SCC-DFTB+LJ (tight binding) gives triclinic C<sub>26</sub>H<sub>34</sub>N<sub>4</sub> [P-1] (P = 3 GPa) a theoretical smallest valence-to-conduction band gap at the same k-point of 1.899 eV.